Computed values

AuAgPb$_{2}$ [Fm$\bar{3}$m, cubic] by PBE → atomic volume 24.5 Å³ per atom
HfSSe [P3m1] by optB88-vdW → atomic volume 24.0 Å³ per atom
TiTaO4 [P-4m2], at 16 GPa by PBEsol → atomic volume 9.4 Å³ per atom
MgZn$_{2}$S$_{3}$ [Pmm2, orthorhombic] by PBE → mass density 3.292 g/cm3, average nearest-neighbor distance 2.377 Å, unit-cell edge length a 3.906 Å, lattice parameter b 11.73 Å, lattice parameter c 5.531 Å, average distance from the S site to its 4 nearest neighbors 2.395 Å
hexagonal Fe$_{3}$Ge by WC → theoretical E$_{gap}$ 0.00 eV
Pd$_{4}$InGa [P$\bar{6}$m2, hexagonal] by LDA → formation energy -0.54 eV/atom
CaCl2-type CaBr$_{2}$ by r2SCAN → hole conductivity effective mass (directional harmonic mean) 0.984 m_e
LiBiHfZrO$_{6}$ [I$\bar{4}$, tetragonal] by PBE → electron effective mass m* 0.49 m_e
InAl3As4 [P-43m], +2.25% uniaxial strain along [001], other dimensions held by PBE (remark: doubtful) → low-frequency dielectric constant 13.7
Sr2HfTiO6 [P4/mmm] by PBEsol → atomic volume 12.8 Å³ per atom
Mn$_{2}$STe [Pm, monoclinic] by PBEsol → theoretical E$_{gap}$ 0.22 eV
RuIrSi$_{4}$ [P4/mmm, tetragonal], using the RuCoSi$_{4}$ cell parameters by PBEsol → average nearest-neighbor distance 2.361 Å, average distance from the Ir site to its 8 nearest neighbors 2.383 Å